Compound  System  Functional  Remark  Result
monoclinic HfO$_{2}$  pair made of a S atom occupying an O lattice site and a Mg atom occupying a Hf lattice site, lowest-energy structure taken separately for each charge  DD-r2SCAN  not checked against measurements  relaxation volume (charge +2, Fermi level at the valence band top) 6.1 Å³; relaxation volume (charge +2, Fermi level at the conduction band bottom) 8.6 Å³; slope of the formation energy with tensile biaxial strain in the (001) plane (charge +2, Fermi level at the valence band top) -148 meV/%; slope of the formation energy with tensile strain under uniaxial stress along [100] (charge +2, Fermi level at the valence band top) -7 meV/%
corundum (Al$_{2}$O$_{3}$)  pair made of a Ca atom occupying an Al lattice site and a C atom occupying an O lattice site, lowest-energy structure taken separately for each charge  DFT (r2SCAN)  not checked against measurements  relaxation volume (charge +1, Fermi level at the valence band top) 18.6 Å³; relaxation volume (charge +1, Fermi level at the conduction band bottom) 26.6 Å³; slope of the formation energy with tensile biaxial strain in the (001) plane (charge +1, Fermi level at the valence band top) -265 meV/%; slope of the formation energy with tensile strain under uniaxial stress along [100] (charge +1, Fermi level at the valence band top, minimum over orientations) -126 meV/%; slope of the formation energy with tensile strain under uniaxial stress along [100] (charge +1, Fermi level at the valence band top, maximum over orientations) -76 meV/%